DFT results

At the r²SCAN+rVV10 level, orthorhombic PtIrBr₇ (space group Fddd) shows a calculated band gap of 1.1 eV.
At the HSE06 with spin-orbit coupling level, Pd3Al2S6 (space group Im-3m) shows a calculated band gap of 0.7 eV.
According to r²SCAN, Sc6Fe16Si7 (space group I4/mmm) has a calculated band gap of 0.0 eV.
According to HSE, tetragonal VO(AsO₄) (space group P4/n) has a calculated band gap of 3.6 eV.
At the r²SCAN level, orthorhombic Cu₂MoO₄F₂ (space group Pbcn) shows a calculated band gap of 1.3 eV.
At the r²SCAN level, tetragonal MgNb₂N₄ (space group I4̄2d) shows a calculated band gap of 1.0 eV.
At the HSE level, hexagonal SrO (space group P6₃/mmc) shows a calculated band gap of 4.5 eV. Experimentally, SrO (Fm-3m) has a band gap of 5.8 eV.
At the DD-r²SCANH with spin-orbit coupling level, LaBO3 (space group Pnma) shows a calculated band gap of 8.1 eV.
At the r²SCAN level, orthorhombic Ge₂Si (space group Imma) shows a calculated band gap of 0.1 eV.
According to r²SCAN+rVV10, triclinic Cu₂VS₂ (space group P1) has a calculated band gap of 0.0 eV.
According to r²SCAN+rVV10, monoclinic Mn₂Zn₃Sb₄ (space group Cm) has a calculated band gap of 0.0 eV.
At the G0W0 with spin-orbit coupling level, hexagonal CsZnSb (space group P6₃/mmc) shows a calculated band gap of 1.1 eV.
At the r²SCAN level, monoclinic CaSi₂Sb (space group P2₁/m) shows a calculated band gap of 0.0 eV.
At the GW (G0W0 from HSE06) level, CsSc3In3(NO2)F20 (space group P-1) (start: HSE06) shows a calculated band gap of 9.2 eV.
According to HSE06+D3, orthorhombic N₂S₃Cl (space group Pbca) has a calculated band gap of 1.9 eV.
At the r²SCAN+rVV10 level, orthorhombic IrO(O₂)F (space group Immm) shows a calculated band gap of 0.0 eV.
According to r²SCAN, CuPt2ScO6 (space group P-1) has a calculated band gap of 0.5 eV.
According to r²SCAN+U, orthorhombic LaMnRhO₄ (space group Pnma) has a calculated band gap of 1.3 eV.
According to r²SCAN, orthorhombic K₂Na₃B₃ (space group Cmce) has a calculated band gap of 0.0 eV.
At the HSE level, CsCaCl3F18 (space group P3) shows a calculated band gap of 4.7 eV.
According to r²SCAN+rVV10, alpha-MnTe has a calculated band gap of 0.7 eV. Measurements on it find an optical gap of 1.35 eV (hexagonal, 80 K, optical absorption).
According to G0W0 with spin-orbit coupling, orthorhombic Na₂SnTe₂S (space group Cmc2₁) has a calculated band gap of 2.6 eV.
At the HSE level, Ag11Mg11Fe3AlO3F39 (space group P1) shows a calculated band gap of 2.2 eV.
According to HSE, rhombohedral Hg₃As₄O₁₂Cl₂ (space group R3̄) has a calculated band gap of 2.3 eV.